F2 adsorbate on the (101) surface of α-cristobalite SiO2 with a single silanol coverage of 4.9 per nm², coverage 0.61 per nm², reacted: split into F (on Si) and OHF (with OH from the surface, unbound), 1 F-F bond opened | HSE06-D3//r2SCAN+rVV10 (remark: the same calculation in r2SCAN+rVV10 missed its lab check; other products may be lower) | reaction energy for chemisorption from the gas, with reaction at the surface (negative = exothermic): -2.13 eV
SiH3(NMe2) adsorbed on Si(100)-(2×1), with one F on each dimer atom, coverage 0.85 per nm², reacted: split into SiC2H8NF (with F from the surface, unbound) and H (on Si), 1 Si-H bond opened | HSE06-D3//r2SCAN+rVV10 (remark: not checked against measurements; other products may be lower) | reaction energy for chemisorption from the gas, with reaction at the surface (negative = exothermic): -1.22 eV